compound & space group & case & method & remark & E_f [eV atom⁻¹] \\
\hline
Cu₃BiS₄ (copper bismuth sulfide) & I4̄2m & - & LDA & doubtful: it includes the strain energy of another functional's geometry & -0.31 \\
intermetallic Ti₆IrBi & Pm3̄ & - & vdW-DF-C09 & - & -0.36 \\
intermetallic Au₃InSn₂ & P6/mmm & - & PBEsol & - & -0.04 \\
SrLaAu4Sn4 & P4mm & - & TM & doubtful: it includes the strain energy of another functional's geometry & -0.61 \\
SnGeSeTe & R3̄m & R3̄m-type order, 38% pairs of dissimilar atoms & AM05 & doubtful: it includes the strain energy of another functional's geometry & -0.27 \\
Sc2OsPd & P4/mmm & - & RPA@r2SCAN & - & -0.73 \\
In4N2PSb & R3m & - & r2SCAN+rVV10 & - & 0.06 \\
KRhSe₂ (potassium rhodium selenide) & R3̄m & - & LDA & doubtful: it includes the strain energy of another functional's geometry & -0.76 \\
Cu₂ZnGaTe₄ (copper zinc gallium telluride) & Ama2 & - & r²SCAN & - & -0.32 \\
Mo₂VSi₂ (molybdenum vanadium silicide) & P4/mbm & - & PBEsol & - & -0.39 \\
InAl₃P₂Sb₂ & Cmm2 & - & MACE-MPA-0 (machine-learned potential) & - & -0.28 \\
Cu₂Bi₂HfO₄SeS & Cmcm & - & r2SCAN+rVV10 & doubtful: it includes the strain energy of another functional's geometry & -1.63 \\
TiPt6Ge6 & P6/mmm & - & r2SCAN+rVV10 & doubtful: it includes the strain energy of another functional's geometry & -0.18 \\
MgAgAs-type ErPdSb & - & - & PET-OMat-S (machine-learned potential) & - & -1.10 \\
YInMn₂O₇ (yttrium indium manganese oxide) & Imma & - & HSE06 & - & -2.16 \\
HfZrTi₂O₈ (hafnium zirconium titanium oxide) & P4̄2m & - & r²SCAN & - & -3.49 \\
Be₃CdHg₃S₇ (beryllium cadmium mercury sulfide) & R3m & - & PBEsol & - & -0.49 \\
intermetallic Ni₅AgCu₄Sn₂ & Cm & - & SOGGA & doubtful: it includes the strain energy of another functional's geometry & -0.06 \\
K2SnBrI3 & I4mm & - & r²SCAN & - & -1.31 \\
WPS5 & C2/c & - & MS-PBEl & doubtful: it includes the strain energy of another functional's geometry & -0.09 \\
Hf₂O (hafnium oxide) & P3̄m1 & - & SevenNet-l3i5 (machine-learned potential) & - & -1.73 \\
intermetallic Pt₅NiAu₄ & P4/mmm & - & PBEsol & - & 0.04 \\
Sc₄BiSe₃ (scandium bismuth selenide) & I4/mmm & - & r2SCAN+D3(BJ)+SOC & - & -1.56 \\
neptunium hexaboride & P4/mmm & - & LDA & - & -0.17 \\